Relaxed structures from a DFT study of these cases:
- cleavage on the (110) plane of Au (Fm-3m)
- the (110) surface of Au (Fm-3m)

They can include metastable forms, forms that only their symmetry keeps from distorting, and reference structures, such as a clean host or a free molecule. Many lattices were held, and may come from another functional. Learned potentials proposed many of the starting structures, and made any amorphous part.

A slab (11 Au atoms), relaxed in r2SCAN with the first 3 atoms held:
11
Lattice="2.9168 0 0 0 4.125 0 0 0 27.1" pbc="T T F"
Au 1.458 2.063 12.084
Au 0 0 13.542
Au 1.458 2.063 15.001
Au 1.447 2.062 6.373
Au 2.91 0 7.632
Au 1.456 2.06 9.205
Au 2.914 4.124 10.617
Au 2.912 0.001 16.465
Au 1.46 2.069 17.879
Au 0.042 0.007 19.452
Au 1.503 2.068 20.711

A slab (22 Au atoms), relaxed in r2SCAN with the first 6 atoms held:
22
Lattice="2.9168 0 0 0 8.2501 0 0 0 27.1" pbc="T T F"
Au 1.458 2.063 12.084
Au 1.458 6.188 12.084
Au 0 0 13.542
Au 0 4.125 13.542
Au 1.458 2.063 15.001
Au 1.458 6.188 15.001
Au 1.458 2.063 6.369
Au 1.458 6.188 6.369
Au 0 0 7.627
Au 0 4.125 7.627
Au 1.458 2.063 9.206
Au 1.458 6.188 9.206
Au 0 0 10.618
Au 0 4.125 10.618
Au 0 0 16.466
Au 0 4.125 16.466
Au 1.458 2.063 17.878
Au 1.458 6.188 17.878
Au 0 0 19.457
Au 0 4.125 19.457
Au 1.458 2.063 20.715
Au 1.458 6.188 20.715

A slab (22 Au atoms), relaxed in r2SCAN with the first 4 atoms held:
22
Lattice="2.9168 0 0 0 8.2501 0 0 0 28.5" pbc="T T F"
Au 0 0 13.542
Au 0 4.125 13.542
Au 1.458 2.063 15
Au 1.458 6.188 15
Au 1.458 2.072 6.55
Au 0 4.174 7.673
Au 0 8.224 7.681
Au 1.458 6.195 8.97
Au 1.458 2.072 9.337
Au 0 4.208 10.626
Au 0 8.18 10.62
Au 1.458 2.064 12.113
Au 1.458 6.193 12.083
Au 0 4.124 16.429
Au 0 8.244 16.46
Au 1.458 1.979 17.916
Au 1.458 6.257 17.922
Au 0 4.116 19.205
Au 0 8.242 19.572
Au 1.458 2.013 20.869
Au 1.458 6.214 20.861
Au 0 4.116 21.992

A slab (44 Au atoms), relaxed in r2SCAN with the first 12 atoms held:
44
Lattice="5.8337 0 0 0 8.2501 0 0 0 27.1" pbc="T T F"
Au 1.458 2.063 12.084
Au 4.375 2.063 12.084
Au 1.458 6.188 12.084
Au 4.375 6.188 12.084
Au 0 0 13.542
Au 2.917 0 13.542
Au 0 4.125 13.542
Au 2.917 4.125 13.542
Au 1.458 2.063 15.001
Au 4.375 2.063 15.001
Au 1.458 6.188 15.001
Au 4.375 6.188 15.001
Au 1.458 2.063 6.373
Au 4.375 2.063 6.373
Au 1.458 6.188 6.373
Au 4.375 6.188 6.373
Au 0 0 7.632
Au 2.917 0 7.632
Au 0 4.125 7.632
Au 2.917 4.125 7.632
Au 1.458 2.063 9.205
Au 4.375 2.063 9.205
Au 1.458 6.188 9.205
Au 4.375 6.188 9.205
Au 0 0 10.618
Au 2.917 0 10.618
Au 0 4.125 10.618
Au 2.917 4.125 10.618
Au 0 0 16.466
Au 2.917 0 16.466
Au 0 4.125 16.466
Au 2.917 4.125 16.466
Au 1.458 2.063 17.879
Au 4.375 2.063 17.879
Au 1.458 6.188 17.879
Au 4.375 6.188 17.879
Au 0 0 19.452
Au 2.917 0 19.452
Au 0 4.125 19.452
Au 2.917 4.125 19.452
Au 1.458 2.063 20.711
Au 4.375 2.063 20.711
Au 1.458 6.188 20.711
Au 4.375 6.188 20.711

A slab (44 Au atoms), relaxed in r2SCAN with the first 12 atoms held:
44
Lattice="5.8337 0 0 0 8.2501 0 0 0 27.1" pbc="T T F"
Au 1.458 2.063 12.083
Au 4.375 2.063 12.083
Au 1.458 6.188 12.083
Au 4.375 6.188 12.083
Au 0 0 13.542
Au 2.917 0 13.542
Au 0 4.125 13.542
Au 2.917 4.125 13.542
Au 1.458 2.063 15
Au 4.375 2.063 15
Au 1.458 6.188 15
Au 4.375 6.188 15
Au 0 4.125 5.828
Au 2.917 4.125 5.828
Au 1.458 1.915 6.375
Au 4.375 1.915 6.375
Au 1.458 6.336 6.375
Au 4.375 6.336 6.375
Au 0 0 7.778
Au 2.917 0 7.778
Au 1.458 2.106 9.197
Au 4.375 2.106 9.197
Au 1.458 6.145 9.197
Au 4.375 6.145 9.197
Au 0 4.125 10.542
Au 2.917 4.125 10.542
Au 0 0 10.662
Au 2.917 0 10.662
Au 0 4.125 16.422
Au 2.917 4.125 16.422
Au 0 0 16.542
Au 2.917 0 16.542
Au 1.458 2.02 17.887
Au 4.375 2.02 17.887
Au 1.458 6.231 17.887
Au 4.375 6.231 17.887
Au 0 4.125 19.306
Au 2.917 4.125 19.306
Au 1.458 2.211 20.709
Au 4.375 2.211 20.709
Au 1.458 6.04 20.709
Au 4.375 6.04 20.709
Au 0 0 21.255
Au 2.917 0 21.255
